Simulation summary

Compound  Symmetry  Functional  Remark  Magnetic moment [μB/atom]
orthorhombic Ca3SbAs  Pmmn  r2SCAN+rVV10  -  0.0
rhombohedral BiTh2P  R-3m  r²SCAN  -  0.0
YTh5  Cmmm  r²SCAN  -  0.0
monoclinic yttrium oxytungstate  -  r²SCAN  -  0.0
tetragonal Cd3Hg2SeS4  I-4m2  HSEsol  -  0.0
orthorhombic Bi2Ca  Cmcm  r2SCAN+rVV10  -  0.0
rhombohedral magnesium indium telluride (MgIn2Te4)  R-3m  r2SCAN+rVV10  -  0.0
tetragonal Ag3Pd  I4/mmm  r²SCAN  -  0.0
monoclinic Zn2SrTe3  Cc  r2SCAN+rVV10  -  0.0
Zn3Ga2Se6  C2  r²SCAN  -  0.0
Nb2C  Pnma  r2SCAN+rVV10  -  0.0
tetragonal Ni4TmAs2  P42/mnm  r²SCAN  4f moments left out  0.0